According to DFT-PBEsol, monoclinic TiS2 (C2/m) (on the lattice of ZrS2) has a theoretical min. direct gap of 0.251 eV.
According to DFT-r2SCAN, cubic Ni2ZrMg (Fm-3m) (+2.25% shear strain between [001] and [110]) has a mean NN distance of 2.658 Å, a shortest Ni nearest-neighbour distance of 2.657 Å and a distance from nickel to the furthest atom in its first coordination sphere of 2.720 Å.
According to DFT-HSE06, monoclinic HgPbSnO2Cl2 (Cm) has a theoretical E_gap of 2.90 eV.
At the DFT-HSE06 level, rhombohedral Mg3Ba3AsP2H3 (R3) (remark: without LO-TO splitting) shows a highest optical phonon frequency at Γ of 970 1/cm.
According to DFT-PBEsol, tetragonal ordered W0.5Mo0.5Rh (P4/mmm) has a D(E) averaged from about 0.2 eV below to about 0.2 eV above EF of 0.477 states/eV per atom, a Fermi-surface average of vF of 7.157 10⁵ m/s, a Hill-averaged shear modulus GH of 167.9 GPa, a Hill Young's modulus EH of 426.4 GPa, a single-crystal elastic constant C11 of 624.2 GPa and a single-crystal elastic constant C12 of 98.92 GPa.
At the LAK level, trigonal HgLaKBr6 (P312) (at 1 GPa) shows a theoretical min. direct gap of 2.684 eV.
At the r2SCAN+D3(BJ) level, tetragonal Li2K2SeTe (P4mm) (+1.2% uniaxial strain along [110]) shows a ΔE vs. the undeformed cell of 0.535 meV per atom and an axial stress under uniaxial loading (tensile positive) of 0.534 GPa.
At the PET-OMat-S (machine-learned potential) level, tetragonal VTaSi2P2 (P4mm) shows a frequency of the lowest Γ-point optical mode (negative values denote imaginary frequencies) of 149.6 1/cm.
According to DFT-PBEsol, orthorhombic ordered Si0.5Ge0.5 (Fmmm) (-1.5% biaxial strain in the (001) plane) has a ΔE vs. the undeformed cell of 4.337 meV per atom and an avg. in-plane stress (+ = tension) of -2.126 GPa.
At the DFT-r2SCAN level, tetragonal CoNb2 (I4/mcm) shows a frequency of the lowest Γ-point optical mode (negative values denote imaginary frequencies) of 133.9 1/cm.
At the SevenNet-l3i5 (machine-learned potential) level, tetragonal V2ZrN (P4/nmm) shows a V/N of 13.5 Å3/atom.
According to HISS, tetragonal ordered Zr2Ge0.5Si0.5 (I422) (-1.5% biaxial strain in the (100) plane) has a D(E) averaged from about 0.2 eV below to about 0.2 eV above EF of 0.354 states/eV per atom, a ΔE vs. the undeformed cell of 8.058 meV per atom and an avg. in-plane stress (+ = tension) of -4.601 GPa.
At the PET-OMAD-S (machine-learned potential) level, monoclinic Cu2Y2Zn2As3P (Cm) (+2% biaxial strain in the (001) plane) shows a frequency of the lowest Γ-point optical mode (negative values denote imaginary frequencies) of 61.70 1/cm.
According to DFT-PBEsol, rhombohedral Pb2Si3C4Ge (R3m) (at 6 GPa) has a V/N of 14.6 Å3/atom.
At the DFT-r2SCAN level, trigonal Ni2HfP2 (P-3m1) (on the lattice of TaNi2P2) shows a mean NN distance of 2.263 Å and a mean Hf-site bond distance (CN = 12) of 2.770 Å.
According to DFT-r2SCAN, delafossite CuAlO2 (R-3m) (-2% uniaxial strain along [0001]) has an average lateral strain of 0.499 %.